First-principles data

Task: estimate the rev-vdW-DF2//r²SCAN+rVV10 result for Sb(SiMe3)3 adsorbed on α-cristobalite SiO2(101) with 4.9 single silanols per nm² (coverage 0.61 per nm², intact) (remark: the same calculation in r2SCAN+rVV10 missed its lab check).
Answer: adsorption energy, defined as E(adsorbate/surface) − E(surface) − E(free adsorbate) -0.82 eV

Task: estimate the RPBE//rev-vdW-DF2 result for TaF2 adsorbed on Si-terminated TaSi2(10-12) (remark: the same calculation in rev-vdW-DF2 missed its lab check).
Answer: formation energy, ΔE_form, using solid Ta, HF gas and H2 gas as references -2.50 eV

Q: What does LDA give for anatase TiO2 with 1 Dy for Ti and 1 F for O in 8 formula units (lowest arrangement found, stress-free, space group Cm, the ideal anatase cell's axes a ≤ b, single domain at 0 K and fixed strain) (remark: the same calculation in r2SCAN+rVV10 missed its lab check; the anatase cell is probably only metastable; functionals disagree over twofold along one direction; the cell is polar, so this may be a frozen ferroelectric's response)?
A: The average static permittivity ⟨εs⟩ is 47.0, the static dielectric constant ε0 in the a direction is 35.0, the static relative permittivity along the b axis is 83.0 and the static εr along c is 23.1.

Task: estimate the r²SCAN+rVV10 result for the clean GaN(10-10) surface after uptake of 12.2 F atoms/nm² (surface area of 0.99 nm² per cell) (remark: a rebuilt layer, which a real surface needn't reach).
Answer: mean net atomic charge (Bader) before modification, surface Ga that gains 1 added F neighbours 1.66 e, ⟨q_Bader⟩ after modification, surface Ga coordinated by 1 added F 1.75 e, mean d(Ga–N) of intact back bonds, pre-modification, surface Ga receiving 1 added F 1.931 Å and dbb(Ga–N), mean over intact back bonds, after modification, surface Ga bonded to 1 added F 1.899 Å

Q: What does B3LYP-D4/C-PCM with no outer waters give for [Fe(CN)4(H2O)2]²⁻ dissolved in water (octahedral, singlet, ligand bound by 4 C; ligand, in any protonation state: cyanide) (remark: a species may have a lower form)?
A: The O–H bond length of the H with the most positive partial charge is 0.970 Å, the ZPE is 217.1 kJ/mol and the iron coordination number (CN) is 6.

Task: estimate the r²SCAN-D4//ωB97X-D3(BJ) result for the gas-phase dissociative electron attachment e⁻ + ReCl3 → ReCl2 + Cl⁻ (remark: not checked against measurements).
Answer: minimum energy thermochemically required for the reaction at 0 K -0.08 eV

Task: estimate the PBE0-D3(BJ)/SMD//B3LYP-D4 with 12 explicit outer waters result for the aqueous half-reaction [Ir(NH3)4(H2O)2]⁴⁺ + e⁻ ⇌ [Ir(NH3)4(H2O)2]³⁺ (remark: the method's mean absolute error on like measurements is 0.19 V).
Answer: standard reduction potential E° versus the standard hydrogen electrode 3.21 V

Q: What does r²SCAN give for the Σ9 (552)/(-1-12)[1-10] asymmetric tilt grain boundary in CsCl-type RuAl (remark: not checked against measurements)?
A: The specific grain boundary energy is 1.738 J m⁻² and the excess volume per unit area is 0.34 Å.

Task: estimate the PBEsol on r²SCAN geometries result for Mn on N's site in TiN (Fm-3m) (rich limits set by the pure elements or spontaneous vacancies, ignoring other compounds) (remark: not checked against measurements).
Answer: solution energy of Mn under Ti-rich conditions, relative to bulk Mn 4.82 eV and solution energy of Mn under N-rich conditions, relative to bulk Mn 7.36 eV

Q: What does HSE06 give for Mn on Si's site in β-Si3N4 (P63/m) (charge -1, spin 2, about Cs symmetry, nucleus: N with 2 Si at 1.69 Å and 1 Mn at 1.89 Å, 1.89 Å from the atom with the most spin)?
A: The smallest-magnitude principal value of the ¹⁴N hyperfine tensor is -1.13 MHz, the ¹⁴N principal hyperfine coupling constant (middle by magnitude) is 1.21 MHz, the largest-magnitude principal value of the ¹⁴N hyperfine tensor is -2.28 MHz and the core spin-polarisation contribution to the ¹⁴N Fermi contact term is -0.28 MHz.

Q: What does HSE06 give for V_Se in free-standing monolayer 2H-MoSe2?
A: The equilibrium charge state at midgap is 0.00 e, the highest accessible stable charge state q is 0.00 e and the lowest stable charge state is -1 e.

Task: estimate the DLPNO-CCSD(T)/CBS//B3LYP-D4 plus ωB97M-V/SMD solvation result for the aqueous cleavage of the Si-H bond of Si(GeH3)(OH)2-H (a cluster model of SiGe) by F⁻ (3 further explicit waters, etchant at 1 mol/L, associative path) (remark: this method missed its lab check).
Answer: maximum Gibbs energy rise from the reactants or any minimum to a later transition state at 25 °C 80.1 kJ/mol and log₁₀(k_TST/s⁻¹) per bond (25 °C, [etchant] = 1 M) -1.2